* monoclinic indium monosulfide (space group C2/m, No. 12): r2SCAN+rVV10 ΔE relative to P63/mmc -2.82 meV per atom